DFT results

At the r²SCAN level, the (11-20) facet of IrPd2Sn4 in R-3m, #166 (10.5-Å-thick slab) shows a surface energy σ of 1.04 J/m2. According to LDA, a freestanding sheet of SnAs in R3m, #160 (1 layer thick) has an ionization potential of 5.53 eV. According to r²SCAN, RuRh3 in Pm-3m, #221 has a unit-cell edge length a of 3.794 Å, a density of 12.46 g/cc, an average nearest-neighbor distance ⟨d_NN⟩ of 2.683 Å and a min. internuclear distance of 2.683 Å. According to GGA-PBEsol, Hf2TaMoGe2 in Pmc2_1, #26 has a mean density of states in a window of roughly ±0.4 eV centred on E_F of 0.295 states/eV per atom and a ΔE_mix vs. Pnma HfMoGe and Pnma HfTaGe of -42.41 meV atom⁻¹. At the GGA-PBEsol level, Mn2FeNi in I-4m2, #119 (remark: doubtful) shows a mean density of states in a window of roughly ±0.4 eV centred on E_F of 1.030 states/eV per atom and a spin polarization around the Fermi energy of 2.26 %. At the HSE06+D3(BJ) level, a freestanding sheet of ZrMoSe4 in Cm, #8 (1 layer thick) shows an electron affinity of 5.47 eV. According to HSE06, a (11-20) film of Hf2ZnN (about 10 Å thick (on the ordered crystal's own axes), with Mn for the outermost Zn) (remark: doubtful) has a vacuum work function of 3.17 eV. According to GGA-PBEsol, a neutral missing Fe atom (next to 2 Co, 4 Fe, 2 Mn and 4 Ni) in MnFe4CoNi2 in P2/m, #10 (32-atom simulation cell) (remark: doubtful) has a mean density of states in a window of roughly ±0.4 eV centred on E_F of 1.152 states/eV per atom, a spin polarization around the Fermi energy of -8.66 %, a net magnetic moment of the simulation cell (spin only) of 32.37 μ_B and a maximum site-projected spin moment of 2.523 μ_B.